Simulation summary

We ran rev-vdW-DF2 on CH2CHCH2 adsorbed on Si-terminated PtSi(011) (axes b < a < c) precovered with 12.7 Pt per nm² (1.58 nm² cell) (remark: the surface itself rearranges; the layer rearranges into a lower form than its reference; the layer has a lower arrangement that the search missed; the layer is metastable) and found that its minimum adsorbate–surface C–Pt distance is 2.13 Å, its adsorbate C–H bond length is 1.10 Å and its maximum C–C bond distance in the adsorbate is 1.48 Å.